BEEF-vdW gives a neutral Ca monovacancy (V_Ca) (next to 3 Ca, 1 In and 12 Rh) in Ca3Rh8In (space group No. 8) (periodic cell with 36 atoms) a near-Fermi-level density of states (DOS, window half-width ≈ 0.4 eV) of 1.065 states/eV per atom.

r2SCAN gives a neutral N monovacancy (V_N) (site 1 of 2) in ditantalum nitride (Ta2N) (space group No. 162) (periodic cell with 27 atoms) a near-Fermi-level density of states (DOS, window half-width ≈ 0.4 eV) of 0.450 states/eV per atom.

r2SCAN predicts that Bi substituting for Hf in Hf2Ge (space group I4/mcm) (1 in 16) has a near-Fermi-level density of states (DOS, window half-width ≈ 0.4 eV) of 0.397 states/eV per atom.

TM gives a neutral Te monovacancy (V_Te) (next to 2 Rh, 1 Ru and 1 Te) in RuRhTe4 (space group No. 14) (periodic cell with 24 atoms) a near-Fermi-level density of states (DOS, window half-width ≈ 0.4 eV) of 0.395 states/eV per atom.